Computed values

[r2SCAN] N1 P3 Sc8 Se4 (R-3m, #166): Im ε_inter at ħω = 3 eV = 7.0, Im ε_inter at ħω = 5 eV = 9.5
[r2SCAN] VFeAu (I4mm): Im ε_inter at ħω = 3 eV = 14, Im ε_inter at ħω = 5 eV = 11